{"formula": "thermal ALD of HfSi on Si-terminated HfSi(210) (setting with b < c < a) by sequential exposure to HfF4, SiCl4 and finally H2", "case": "doses: 10 Pa for 2 s then 100 Pa for 10 s then 100 Pa for 10 s, with 5 s purges", "xc": "a mean-field microkinetic model on rev-vdW-DF2 (worse than guessing on published processes)", "remark": "this model missed its lab check; some by-products' volatility is assumed; no growth of HfSi; that may be false, as this functional puts deposition too far uphill; not yet steady", "net areal density of Hf atoms added per cycle at 300 °C [atoms/nm²]": 0.00, "net areal density of Si atoms added per cycle at 300 °C [atoms/nm²]": 0.0062, "net areal density of Hf atoms added per cycle at 400 °C [atoms/nm²]": 0.0075, "net areal density of Si atoms added per cycle at 400 °C [atoms/nm²]": 0.055}